DFT results

crystal & space group & system & theory & surface formation energy [J/m²] \\
\hline
Dy$_{5}$Ge$_{3}$C & P6$_{3}$/mcm & (10$\bar{1}$2)-oriented surface & r2SCAN & 1.07 \\
Ga$_{4}$SiO$_{8}$ & C2/m & (71$\bar{1}$)-oriented surface & r2SCAN & 1.22 \\
cubic SrNbO$_{3}$ & - & (100)-oriented surface & r²SCAN+rVV10 & 1.50 \\
BiZr$_{4}$Te$_{3}$ & P$\bar{6}$m2 & (10$\bar{1}$1)-oriented surface & r2SCAN & 0.84 \\